Computed values

Formula; Symmetry; System; Theory; Remark; Result; observed
thortveitite-type Sc2Ge2O7; -; Ge-site vanadium, 12.5% V-doped; HSE06; -; "unit-cell parameter a 6.502 angstrom; b lattice parameter 8.753 angstrom; cell parameter along the c axis 4.936 angstrom; average distance from the impurity site to the 4 nearest atoms 1.795 angstrom; per-atom volume change ΔV/V0 0.116 %"; -
GdGa2; P6/mmm, #191; -; PBEsol; -; "unit-cell parameter a 4.188 angstrom; cell parameter along the c axis 4.071 angstrom; calculated density 7.970 g cm⁻³; average nearest-neighbor distance 2.665 angstrom; minimum interatomic distance 2.418 angstrom"; a = 4.221, c = 4.141 Å (AlB2 type, X-ray diffraction)
Cu2CdSnTe4; I-42m, #121; Cd-site P, 1/4 substitution; r²SCAN; -; "unit-cell parameter a 6.280 angstrom; cell parameter along the c axis 12.25 angstrom; average distance from the impurity site to the 4 nearest atoms 2.743 angstrom; per-atom volume change ΔV/V0 -0.152 %"; -
Ca3Bi2Sb; P63/mcm, #193; Ca-site Ti, 5.56% Ti-doped; r²SCAN; doubtful: the k-mesh, or the interpolation on it, may be too coarse; "unit-cell parameter a 8.352 angstrom; cell parameter along the c axis 6.622 angstrom; average distance from the impurity site to the 6 nearest atoms 2.984 angstrom; per-atom volume change ΔV/V0 -2.401 %"; -